DFT results

At the r²SCAN ΔSCF on r²SCAN+rVV10 geometries level, a Sb atom (in C2H6NSb; bonded to N, and to 2 O of the surface) of the adsorbed product of the step O-H* + O-Sb(NMe2)2* → (O)2Sb(NMe2)* + HNMe2 (earlier: Sb(NMe2)3 binds at O-H and loses NMe2 as HNMe2) on amorphous SiO2 surface at a coverage of 4.1 OH per nm² (coverage 0.69 per nm²) (remark: its lab check passed, but had no case like this; one small patch, and a learned potential made the glass; the surface is metastable, as it has a lower form; its calibration, in a metal, may not carry over; the product may have lower forms; less sure, as electrons probably drifted into a level that the hole pulls down) shows a binding energy Eb of the antimony 3d5/2 level with respect to the vacuum level of the surface without adsorbates (calibrated to one measured line) of 535.96 eV.